Calculated properties

| Compound | Symmetry | System | Method | Atomic volume [Å^3/atom] |
|---|---|---|---|---|
| AuInSe2 | P3m1 | - | DFT (PBE) | 29.7 |
| TiSi2O6 | C222 | -0.75% biaxial strain in the (001) plane | DFT (PBEsol) | 15.7 |